Computed values

| Crystal | Space group | System | Functional | Remark | Result |
|---|---|---|---|---|---|
| GaMe3 adsorbed on amorphous Al2O3 with 7.2 F per nm² | - | coverage 0.90 per nm², intact | r2SCAN+rVV10 | not checked against measurements; one small patch, and a learned potential made the glass; the surface is metastable, as it has a lower form; at best metastable, as a reacted form is lower in r2SCAN+rVV10; a bond of the surface opens | adsorption energy (negative if bound) -0.97 eV |
| SbFCl⁺ + Cl dissociation pathway of isolated SbFCl$_{2}$⁺ | - | - | ωB97M-V//ωB97X-D3(BJ) | not checked against measurements | dissociation energy at 0 K 1.20 eV |
| HfO$_{2}$ (hafnium(IV) oxide) | Pca2$_{1}$, No. 29 | Ti$_{i}$, with the pure elements as reservoirs | rev-vdW-DF2 with HSE06 band edges | a lower state may be missing; not checked against measurements | formation energy with Fermi level in mid gap 2.45 eV; most stable charge with Fermi level in mid gap 3 e |
| dissociative electron attachment to gas-phase IrO$_{2}$Br$_{2}$ yielding O⁻ and IrOBr$_{2}$ | - | - | B2GP-PLYP-D3(BJ)//ωB97X-D3(BJ) | not checked against measurements; spin-contaminated | thermochemical threshold energy at 0 K 1.80 eV |
| the aqueous cleavage of the Si-O bond of Si(OSiH3)2(NH2)-OSiH3 (a cluster model of silicon oxynitride) by HF with H3O⁺ | - | 3 further explicit waters, etchant at 1 mol/L, its parts already together, associative path | ωB97M-V/SMD//B3LYP-D4 | this method missed its lab check | Gibbs energy of the fourth transition state relative to the separated reactants (Si-O breaks, 25 °C) -13.5 kJ/mol; Gibbs energy of the product complex relative to the separated reactants (25 °C) -30.9 kJ/mol |
| β-Si$_{3}$N$_{4}$(0001) surface terminated with 6.0 OH nm⁻² and 6.0 NH nm⁻² | - | reaction MoF6 → MoF5* + F* (opening one of the surface's Si-N bonds), 1.50 nm² cell | rev-vdW-DF2//r2SCAN+rVV10 | r2SCAN+rVV10 missed its lab check on barriers; a lower path may exist; other bonds change too; the slab has a lower form | transition-state energy (relative to the separated reactants) 2.29 eV |
| amorphous InGaZnO4 (cooled at 270 K/ps) | - | O atom (bonded to 1 In and 2 Ga at 1.83 to 2.17 Å), defect-free, quenched sample 6 | HSE06 on r2SCAN geometries | such values missed their lab check; a learned potential made the glass | quadrupole coupling C_Q of ¹⁷O 4.61 MHz |
| clean CoSi$_{2}$(111) surface with Si–Co–Si trilayer termination | - | O atom (bonded to C and Si, and to Si of the surface) of intact adsorbed SiMe3(OMe), coverage 0.91 per nm² | r2SCAN+rVV10 | - | bond length O-C 1.46 Å; bond length O-Si 1.76 Å; bond length O-Si (to the surface) 1.95 Å; height above the adsorbate-free surface's top heavy atom 2.0 Å |
| Si vacancy on the Si-terminated C54-TiSi$_{2}$(111) surface | - | top atoms shifted to the lowest form found in the cut's own cell, with a the shortest axis and c the longest | r2SCAN + transition-state theory with r2SCAN vibrations | this method missed its lab check on pure metals' adatoms; its lowest form is 2 × Si vacancy plus Si adatom; a lower path may exist; a lower form of the defect may exist; the path runs obliquely to this direction | log10 of the defect's own diffusion coefficient in cm²/s at 300 °C (across [-110]) -9.9; log10 of the surface mass-transport diffusivity δD in cm³/s at 100 °C (across [-110], stoichiometric crystal) -29.2; log10 of the surface mass-transport diffusivity δD in cm³/s at 300 °C (across [-110], stoichiometric crystal) -22.3; log10 of the surface mass-transport diffusivity δD in cm³/s at 400 °C (across [-110], stoichiometric crystal) -20.3 |
| OH-terminated α-cristobalite SiO$_{2}$(101) (single silanols, 4.9 nm⁻²) | - | ordered monolayer of the silanetriol C11H27NO3Si (O-H* + R-Si(OH)3 → O-Si(OH)2R* + H2O, R = 11-aminoundecyl), 4.9 molecules per nm², 2 per cell | rev-vdW-DF2 | this kind of calculation missed its lab check; the silanes aren't cross-linked | monolayer thickness (from the uncoated surface's top atom to the molecules', not counting H) 14.9 Å |
| unimolecular decomposition of GeCl$_{2}$(PH$_{3}$)(g) to GeCl(PH$_{3}$)(g) and Cl(g) | - | - | CCSD(T)//ωB97X-D3(BJ) | not checked against measurements | bond dissociation energy at 0 K 3.88 eV |
| isolated neutral Mn–Zr atom pair | - | lowest electronic state found, head-on collision, by centre-of-mass energy | scalar-relativistic MP2 | not checked against measurements; less sure, as one determinant describes the pair poorly; far from CCSD(T), as second order isn't enough | distance of closest approach (at 3 eV) 1.376 Å; distance of closest approach (at 10 eV) 1.313 Å |
| clean (0001) surface of ruthenium | - | reaction HfCp(NMe2)3 → Hf(C5H5)(NMe2)2* + NMe2* (HfCp(NMe2)3 = (cyclopentadienyl)tris(dimethylamido)hafnium) at a full inhibitor layer of ethanethiol (bound by EtSH → C2H5S* + ½ H2; 6.3 per nm²), 1.57 nm² cell | r2SCAN+rVV10 | not checked against measurements; from a constrained structure, not a true saddle | transition-state energy (relative to the separated reactants) 5.20 eV; activation barrier (from the adsorbed state) 5.93 eV; shift of the transition-state energy by the inhibitor (inhibited less uninhibited surface, each at its best site) 7.69 eV |
| amorphous 4:2:3 indium-gallium-zinc oxide | - | O atom (neighbours Ga at 1.82 Å (which has 4 O), Ga at 1.85 Å (4 O), In at 2.07 Å (5 O); 2.33 Å from the defect) at an O vacancy (charge +2; the missing O was bonded to 2 In, 1 Ga and 1 Zn; nearest metals Ga at 2.0 Å, In at 2.1 Å, In at 2.5 Å, Zn at 2.6 Å and Zn at 3.2 Å) | HSE06 on r2SCAN geometries | such values missed their lab check; a learned potential made the glass | quadrupole coupling C_Q of ¹⁷O 4.86 MHz; field-gradient asymmetry η 0.58 |
| gas-phase CO⁺ formation via e⁻ + Ir(CO)$_{4}$ → Ir(CO)$_{3}$ + CO⁺ + 2e⁻ | - | - | B2GP-PLYP-D3(BJ)//ωB97X-D3(BJ) | not checked against measurements | thermochemical threshold energy at 0 K 15.45 eV |
| Ge (germanium) | Fd$\bar{3}$m, No. 227 | full 60° dislocation, Burgers vector 1/2⟨110⟩, line along ⟨110⟩, glide plane (111), core structure: glide set, with a 5/7 ring and its core atoms paired along the line, dipole array with cores 20 Å apart | HSE06 on r2SCAN geometries | this method missed its lab check; the cell has little or no gap, so it may not be converged | highest filled level above the bulk valence band (with a bulk gap of 0.77 eV) 0.15 eV; lowest empty level above the bulk valence band (with a bulk gap of 0.77 eV) 0.31 eV |
| amorphous In-Ga-Zn oxide (In:Ga:Zn = 5:1:6) | - | O atom (bonded to 2 In and 2 Zn; 3.69 Å from the defect) at an O vacancy holding one H (charge -1; as H on metal; the missing O was bonded to 3 In; nearest metals In at 1.9 Å, In at 2.2 Å, In at 2.4 Å, In at 2.5 Å and Ga at 3.6 Å) | LAK on r2SCAN geometries | such values missed their lab check; a learned potential made the glass; it may ionize in a larger cell; metals trap two of the electrons, and in HSE06 such forms are almost never as stable as charge +1; includes a lasting rearrangement of the glass | quadrupole coupling C_Q of ¹⁷O -1.93 MHz |
| gaseous GaCp⁺ | - | doublet, cation of: (cyclopentadienyl)gallium | ωB97X-D3(BJ) | - | shortest Ga-C distance (center to ligand) 2.733 Å; longest Ga-C distance (center to ligand) 2.762 Å |
| 4H-carborundum | - | V$_{Si}$–Ti$_{Si}$, 4H polytype, charge -3, spin 1/2, on the hexagonal site of Si and the quasi-cubic site of Si, about C1 symmetry, nucleus: C with 4 Si at 1.88 to 1.91 Å, 2.91 Å from the atom with the most spin | r2SCAN on HSE06 geometries | in a test radical the isotropic part was over 25% off the all-electron value | isotropic ¹³C hyperfine coupling a 18.1 MHz; axial ¹³C hyperfine coupling b (A∥ = a + 2b) 5.60 MHz |
| H$_{2}$ on hydroxylated β-Ga$_{2}$O$_{3}$(010) with 5.8 μ1-OH and 5.8 bridging OH per nm² | - | coverage 0.73 per nm², intact | ωB97M-V//r2SCAN+rVV10 | not checked against measurements | adsorption energy (negative if bound) -0.13 eV |
| otherwise H-covered Si(110) | - | band of the Si-H stretch of SiH bonded to Ge and two Si (one mode per cell) at the reacting site before the step SiH4(g) → SiH3* + H* (at two bonded surface atoms (bare Ge and bare Ge)), 1.3 nm² cell | rev-vdW-DF2 | - | harmonic wavenumber 2049 cm-1 |
| Mo (molybdenum) | Im$\bar{3}$m, No. 229 | complex of substitutional Al_Mo with off-centre F_Mo, 108-site supercell, 1.91 Å apart, on lattice sites 3.15 Å apart, sharing 4 host neighbours, F beside 4 Mo | r²SCAN | - | shortest F-Mo distance 2.34 Å; displacement of F off the lattice site 1.41 Å |
| gas-phase ion-pair formation e⁻ + SiH2(NHtBu) → SiH2⁻ + NHtBu⁺ (rearranged) + e⁻ | - | - | CCSD(T)//ωB97X-D3(BJ) | not checked against measurements | thermochemical threshold energy at 0 K 7.17 eV |
| a-TiO$_{2}$ slab with 4.1 surface OH per nm² | - | MoCl5 adsorbed on a full inhibitor layer of (dimethylamino)trimethylsilane (bound by SiMe3(NMe2) + H* → SiC3H9* + C2H7N; 3.4 per nm²), 1.46 nm² cell, gas at 10 Pa | transition-state theory on r2SCAN+rVV10 | not checked against measurements; one patch of a glass that a learned potential made; with estimated vibrations | log10 of the equilibrium fractional coverage by the intact molecule, ignoring reactions (400 °C) -9.6 |
| wurtzite Al$_{0.67}$Sc$_{0.33}$N(0001) thin-film capacitor with its top and bottom Al(111) electrodes shorted together | - | 8 cation planes thick, ordered alloy with zigzag chains of the rarer cation, fcc Al strained to fit the film, abrupt single-domain model, with 1/3 N removed and 1/3 O added for each outermost cation at its top interface, polarized away from the top interface | LDA on r2SCAN+rVV10 geometries | not checked against measurements; an electrode reconstructed in the reference capacitor | shift of the top interface's electron barrier from the stoichiometric interface's -0.13 eV |
| gas-phase reaction HN(CH3)2 + cyclo[NHSiH2NHSiH2] → CH3N(CH3)SiH2NHSiH2NH2 | - | second reactant: a molecular model of a silazane ring of two Si; surface modeled: silicon nitride | CCSD(T)//ωB97X-D3(BJ) | not checked against measurements; a structure keeps a stray imaginary mode | activation enthalpy at 298 K (from separated reactants, singlet path) 31.9 kJ/mol |
| amorphous In-Ga-Zn oxide (In:Ga:Zn = 2:1:3) | - | O atom (neighbours Ga at 1.86 Å (which has 3 O), In at 2.14 Å (5 O), In at 2.16 Å (6 O); 2.9 Å from the defect) at an O vacancy (charge +1; the missing O was bonded to 1 In, 1 Ga and 2 Zn; nearest metals Ga at 1.8 Å, Zn at 2.2 Å, Zn at 2.3 Å, In at 2.5 Å and Zn at 3.5 Å) | HSE06 on r2SCAN geometries | not checked against measurements; a learned potential made the glass; this form is never the stable one in HSE06 | isotropic ¹⁷O hyperfine coupling -39.5 MHz; principal ¹⁷O hyperfine value (smallest in size) -31.3 MHz; principal ¹⁷O hyperfine value (middle in size) -31.5 MHz; principal ¹⁷O hyperfine value (largest in size) -55.8 MHz |
| gas-phase reaction BH2OCH(CH2N(CH3)2)(CH3) → BH2OCHCH2N(CH3)2 + CH3 | - | - | r2SCAN+rVV10//PBE0-D3(BJ) | not checked against measurements | reaction enthalpy at 298 K 312.4 kJ/mol |
| gaseous HfH2Cl⁺ | - | singlet, cation of: chlorodihydridohafnium | ωB97X-D3(BJ) | - | zero-point energy 0.352 eV |
| CCCHCO adsorbed on Co(0001) | - | - | RPBE//rev-vdW-DF2 | the same calculation in rev-vdW-DF2 missed its lab check | formation energy (against CH4(g), H2O(g) and H2(g)) 7.35 eV |
| the gas-phase reaction InCl2(NEtMe) → InCl(NEtMe) + Cl | - | - | a collision-limit estimate on r2SCAN-D4//PBE0-D3(BJ) | not checked against measurements | log10 of an upper bound on the high-pressure rate constant in s⁻¹ (200 °C) -20.9; log10 of an upper bound on the high-pressure rate constant in s⁻¹ (300 °C) -14.1; log10 of an upper bound on the high-pressure rate constant in s⁻¹ (400 °C) -9.3 |
| InAs (indium monoarsenide) | F$\bar{4}$3m, No. 216 | substitutional C on the In sublattice at an anti-phase boundary on (110), after sliding sideways from the ideal structure, charge +1 | r²SCAN | - | Bader charge of C (on the site nearest the fault plane) -0.93 e; distance from C to its nearest atom (on the site nearest the fault plane) 2.089 Å; Bader charge of C (far from the fault) -0.80 e; distance from C to its nearest atom (far from the fault) 2.107 Å |